According to PBE, a neutral B interstitial in TaP2 in I4/mmm (27-atom cell) has a largest shift of a host atom of 0.207 Å.